LaAcRb₂Se₄ (P2/m) / DSH / computed smallest direct gap: 3.940 eV